CdAlSbSe (No. 160)
functional: HSE06+D3
formation energy per atom: -0.46 eV per atom

BiScO3 (C2/c), neutral Bi vacancy
functional: DFT-r2SCAN
net magnetic moment of the vacancy supercell relative to the pristine supercell: 1 μ_B

Mn3MoN4 (No. 121), elements: metals
functional: DFT-r2SCAN
minimum site-exchange energy of two unlike atoms: 2.24 eV

TiTaB2 (No. 38), hydrogen interstitial defect (H_i)
functional: DFT-r2SCAN
change in total magnetic moment of the cell on adding one H atom: 0.00 μ_B

AlP (Pm-3n)
functional: DFT-r2SCAN
V/N: 25.3 Å³/atom

Sc9Ti11Si12 (No. 189)
functional: DFT-r2SCAN
incompressibility: 117 GPa

CaYAlTiO6 (No. 4)
functional: DFT-r2SCAN
formation energy per atom: -3.54 eV per atom

NaSiSe2 (No. 13)
functional: r²SCAN+rVV10
shear modulus of elasticity: 15 GPa
modulus of elasticity: 38 GPa

α-TiO (C2/m)
functional: DFT-r2SCAN
shear modulus of elasticity: 122 GPa
modulus of elasticity: 305 GPa

Y2PdSn6 (No. 65), (010) slab
functional: DFT-r2SCAN
surface formation energy: 0.86 J m-2

Sc3Ti4WN8 (No. 166), non-spin-polarized
functional: DFT-r2SCAN
ρ_calc: 6.39 g/cm^3
cohesive energy: 6.62 eV per atom
density of states at the Fermi energy: 0.385 per eV per atom

Al31VTe18S30 (P1), (100) surface
functional: DFT-r2SCAN
surface formation energy: 0.48 J m-2